## rhombohedral HgIn$_{4}$P$_{4}$S (R3m, rhombohedral)
r2SCAN meta-GGA results
mean electron effective mass: 0.07 m_e